DFT results

| Compound | Symmetry | Functional | Result |
|---|---|---|---|
| C16H20ClNO2 | P-1 | r²SCAN+rVV10 | electron density of states mass 6.0 m_e; effective density of conduction states at 300 K 3.7e+20 per cm³; distance to the next conduction band 0.06 eV; hole mass 12 m_e; hole density of states mass 9.5 m_e; effective density of valence states at 300 K 7.4e+20 per cm³ |
| C23H27N3O3S | P1 | r²SCAN+rVV10 | electron density of states mass 3.0 m_e; effective density of conduction states at 300 K 1.3e+20 per cm³; distance to the next conduction band 1.33 eV; hole mass 14 m_e; hole density of states mass 10 m_e; effective density of valence states at 300 K 8.3e+20 per cm³ |
| AgFrO | I4/mmm | r²SCAN+rVV10 | electron density of states mass 0.60 m_e; effective density of conduction states at 300 K 1.2e+19 per cm³; distance to the next conduction band 0.21 eV; hole mass 2.2 m_e; hole density of states mass 2.7 m_e; effective density of valence states at 300 K 1.1e+20 per cm³ |
| Ca5Al2As6 | Pbam | r2SCAN meta-GGA | electron density of states mass 0.76 m_e; effective density of conduction states at 300 K 1.7e+19 per cm³; distance to the next conduction band 0.00 eV; hole mass 0.56 m_e; hole density of states mass 2.4 m_e; effective density of valence states at 300 K 9.1e+19 per cm³ |
| Ba2HoRuO6 | Fm-3m | r2SCAN meta-GGA | electron density of states mass 1.5 m_e; effective density of conduction states at 300 K 4.6e+19 per cm³; distance to the next conduction band of its spin 0.51 eV; hole mass 2.6 m_e; hole density of states mass 3.4 m_e; effective density of valence states at 300 K 1.5e+20 per cm³ |
| O6RuScTi | P-31c | r2SCAN meta-GGA | electron density of states mass 8.3 m_e; effective density of conduction states at 300 K 6e+20 per cm³; distance to the next conduction band of its spin 0.00 eV; hole mass 8.5 m_e; hole density of states mass 9.1 m_e; effective density of valence states at 300 K 6.9e+20 per cm³ |
| Br7In2KSn2 | Imm2 | r²SCAN+rVV10 | electron density of states mass 1.3 m_e; effective density of conduction states at 300 K 3.7e+19 per cm³; distance to the next conduction band 0.02 eV; hole mass 0.49 m_e; hole density of states mass 2.4 m_e; effective density of valence states at 300 K 9.4e+19 per cm³ |
| Br4Cs2S2U | C2/m | r²SCAN+rVV10 | electron density of states mass 33 m_e; effective density of conduction states at 300 K 4.8e+21 per cm³; distance to the next conduction band 0.04 eV; hole mass 6.1 m_e; hole density of states mass 13 m_e; effective density of valence states at 300 K 1.2e+21 per cm³ |
| DyN4Sm2Y | P2/m | r2SCAN meta-GGA | electron density of states mass 0.52 m_e; effective density of conduction states at 300 K 9.4e+18 per cm³; distance to the next conduction band 0.00 eV; hole mass 0.49 m_e; hole density of states mass 1.0 m_e; effective density of valence states at 300 K 2.7e+19 per cm³ |
| Cl9Cu2Rb3Sr | P-3m1 | r²SCAN+rVV10 | electron density of states mass 3.8 m_e; effective density of conduction states at 300 K 1.9e+20 per cm³; distance to the next conduction band of its spin 0.00 eV; hole mass 2.6 m_e; hole density of states mass 4.2 m_e; effective density of valence states at 300 K 2.1e+20 per cm³ |
| Ag2CdO4Si | I-4 | r2SCAN meta-GGA | electron density of states mass 0.34 m_e; effective density of conduction states at 300 K 5.1e+18 per cm³; hole mass 1.3 m_e; hole density of states mass 1.4 m_e; effective density of valence states at 300 K 4.1e+19 per cm³; distance to the next valence band 0.99 eV |
| Br3CaO4Sb3 | I4mm | r²SCAN+rVV10 | electron density of states mass 0.50 m_e; effective density of conduction states at 300 K 8.8e+18 per cm³; distance to the next conduction band 0.36 eV; hole mass 1.7 m_e; hole density of states mass 3.6 m_e; effective density of valence states at 300 K 1.7e+20 per cm³ |
| Ag2Br6InRb | R3 | r²SCAN+rVV10 | electron density of states mass 0.35 m_e; effective density of conduction states at 300 K 5.3e+18 per cm³; distance to the next conduction band 1.65 eV; hole mass 1.7 m_e; hole density of states mass 6.4 m_e; effective density of valence states at 300 K 4e+20 per cm³ |
| C3H5F5O2S | P21/c | r²SCAN+rVV10 | electron density of states mass 3.4 m_e; effective density of conduction states at 300 K 1.6e+20 per cm³; distance to the next conduction band 0.00 eV; hole density of states mass 28 m_e; effective density of valence states at 300 K 3.8e+21 per cm³; distance to the next valence band 0.00 eV |
| C2H7K2NO13V2 | P-1 | r²SCAN+U+rVV10 | electron density of states mass 16 m_e; effective density of conduction states at 300 K 1.6e+21 per cm³; distance to the next conduction band 0.04 eV; hole density of states mass 23 m_e; effective density of valence states at 300 K 2.8e+21 per cm³; distance to the next valence band 0.00 eV |
| BiCeSe4Tl2 | P2/m | r²SCAN+rVV10 | electron density of states mass 0.22 m_e; effective density of conduction states at 300 K 2.5e+18 per cm³; distance to the next conduction band of its spin 0.19 eV; distance to the conduction bottom of the other spin 0.08 eV; hole density of states mass 15 m_e; effective density of valence states at 300 K 1.5e+21 per cm³ |
| BaCoEr2O5 | Immm | r²SCAN+U | electron density of states mass 0.75 m_e; effective density of conduction states at 300 K 1.6e+19 per cm³; distance to the next conduction band of its spin 0.56 eV; hole mass 4.4 m_e; hole density of states mass 8.5 m_e; effective density of valence states at 300 K 6.2e+20 per cm³ |
| C10H18BrNO4S | P21 | r²SCAN+rVV10 | electron density of states mass 7.5 m_e; effective density of conduction states at 300 K 5.2e+20 per cm³; distance to the next conduction band 0.00 eV; hole mass 7.8 m_e; hole density of states mass 11 m_e; effective density of valence states at 300 K 8.8e+20 per cm³ |
| DyF5Sr | C2/c | r2SCAN meta-GGA | electron density of states mass 0.78 m_e; effective density of conduction states at 300 K 1.7e+19 per cm³; distance to the next conduction band 0.48 eV; hole mass 4.3 m_e; hole density of states mass 3.9 m_e; effective density of valence states at 300 K 1.9e+20 per cm³ |
| InO6PuSr | P-31c | r2SCAN meta-GGA | electron density of states mass 4.3 m_e; effective density of conduction states at 300 K 2.3e+20 per cm³; distance to the next conduction band of its spin 0.00 eV; distance to the conduction bottom of the other spin 0.19 eV; hole mass 6.7 m_e; hole density of states mass 5.4 m_e |
| PSe | C2/m | r²SCAN+rVV10 | electron density of states mass 0.70 m_e; effective density of conduction states at 300 K 1.5e+19 per cm³; distance to the next conduction band 0.43 eV; hole mass 0.74 m_e; hole density of states mass 1.3 m_e; effective density of valence states at 300 K 3.6e+19 per cm³ |
| La2MnO6Zn | C2/m | r²SCAN+U | electron density of states mass 1.1 m_e; effective density of conduction states at 300 K 3e+19 per cm³; distance to the next conduction band of its spin 0.64 eV; hole mass 1.4 m_e; hole density of states mass 4.2 m_e; effective density of valence states at 300 K 2.1e+20 per cm³ |
| GeOCl2 | Pnna | r²SCAN+rVV10 | electron density of states mass 0.70 m_e; effective density of conduction states at 300 K 1.5e+19 per cm³; distance to the next conduction band 0.19 eV; hole mass 11 m_e; hole density of states mass 18 m_e; effective density of valence states at 300 K 1.9e+21 per cm³ |
| CrLa3Mn3O12Sr | R3 | r²SCAN+U | electron density of states mass 2.3 m_e; effective density of conduction states at 300 K 8.6e+19 per cm³; distance to the next conduction band of its spin 0.40 eV; distance to the conduction bottom of the other spin 1.57 eV; hole mass 0.77 m_e; hole density of states mass 1.8 m_e |